Calculated properties

Within r2SCAN, H_i in a-In-Ga-Zn-O (In:Ga:Zn = 1:1:2) (H attached to both Zn (1.73 Å) and In (1.97 Å), 2.64 Å from the closest O, charge state q = -1) (remark: a learned potential made the glass; this method's wavenumbers just missed their lab check) is found to have a top harmonic frequency among the H vibrations of 1369 cm-1 and a Bader charge on H of -0.46 e.

Within r2SCAN, interstitial hydrogen in amorphous indium gallium oxide (In:Ga = 1:5) (H sitting 1.55 Å from the Ga it is bonded to, first O neighbour of H at 2.62 Å, defect in the -1 charge state) (remark: a learned potential made the glass; this method's wavenumbers just missed their lab check) is found to have a top harmonic frequency among the H vibrations of 1989 cm-1 and a Bader charge on H of -0.39 e.

O-site H (H_O) in an amorphous InGaZnO4 model cooled at 270 K/ps (charge state -1, H–Zn bonds 1.69 and 1.72 Å, H–In bond 2.34 Å, shortest H–O distance 2.57 Å) was studied in r2SCAN (remark: a learned potential made the glass; this method's wavenumbers just missed their lab check), where its top harmonic frequency among the H vibrations equals 1504 cm-1 and its Bader charge on H equals -0.47 e.

Within r2SCAN, an O vacancy holding one H in amorphous In-Ga-Zn oxide (In:Ga:Zn = 3:2:1) (charge -1, with H bonded to Ga at 1.66 Å, Zn at 1.83 Å, In at 2.30 Å, and 2.43 Å from the nearest O) (remark: a learned potential made the glass; this method's wavenumbers just missed their lab check) is found to have a top harmonic frequency among the H vibrations of 1626 cm-1 and a Bader charge on H of -0.49 e.